- Pt3SSe2Te3 [P3m1, no. 156]: SCAN (remark: doubtful: it includes the strain energy of another functional's geometry) ΔE_f -0.47 eV per atom